Task: estimate the r²SCAN+rVV10 result for Rb2ThSnTe4 (No. 10).
Answer: VB1–VB2 splitting 0.65 eV